Computed values

AB-type thermal ALD of Rh on Rh(211) (A = [RhCl(CO)₂]2, B = HCOOH) (doses: 10 Pa for 2 s then 100 Pa for 10 s, with 5 s purges) was studied in a mean-field microkinetic model on optB88-vdW//rev-vdW-DF2 (worse than guessing on published processes) (remark: this model missed its lab check; every site acts as a step edge in the model; the model has no sink for the precursor's carbon, so any that stays limits growth; unlimited, CVD-like growth from an endless supply of gas; growth may be false, as it's under a layer whose volatility is assumed), where its net Rh growth per cycle at 200 °C equals 0.46 atoms/nm².